Formula  Symmetry  lab value  Theory  Energy of formation [eV per atom]
Gd2ScGaO6  P21/c  -  HSE  -3.20
Sr3Ca3CuNi4O15  C2  -  r²SCAN  -2.03
1T-MoS2  P-3m1  MoS2 (molybdenite, P63/mmc): formation enthalpy -271.8 kJ/mol (298.15 K)  r2SCAN+rVV10  -0.70
Co2SnAs  P21/c  -  r2SCAN+rVV10  -0.11
W7Re2B4C7  P-6m2  -  r²SCAN  -0.21
KLu2CuS4  Cmcm  -  r²SCAN  -1.87
Sn3Se2S  Pnma  -  r2SCAN+rVV10  -0.49
BeIn2S4  I-4  -  r2SCAN+rVV10  -0.86
ZnAl2S4  Fd-3m  -  HSE  -1.18
Mo2Sn30Ge15Si15Sb2  P1  -  r²SCAN  0.19
Zr3WRe5  R-3  -  r²SCAN  -0.37
NaErPd6O8  Pm-3  -  r²SCAN  -1.29
Ba5Ta4O14  C2/m  -  r²SCAN  -3.18
KBaPdTaO6  Pnnm  -  r2SCAN+rVV10  -2.36
Ti12Si17As7  Amm2  -  r²SCAN  -0.60
BaSrBiScO6  I-4  -  r²SCAN  -2.66